Formula, Symmetry, System, Method, Electron affinity [eV]
In3Al2PSb4 (010), "Cm, monoclinic", 6.6 Å film, hybrid DFT (HSE06), 4.4